We ran r2SCAN molecular dynamics on one impact of a neutral 25 eV Cl atom on pristine (-111) facet of m-HfO$_2$ (incident along the normal, on a line that passes 0.80 Å from O 1.2 Å below the top and 1.59 Å from Hf 1.2 Å below the top, slab at 0 K) (remark: one trajectory, not a mean) and found that its greatest depth of the Cl (below the host's highest atom, negative above it) is 0.94 Å, its closest approach of the projectile to any Hf atom is 1.80 Å, its closest approach of the projectile to any O atom is 1.48 Å, its greatest recoil energy of any of the slab's O atoms is 8.44 eV and its greatest recoil energy of any of the slab's Hf atoms is 3.09 eV.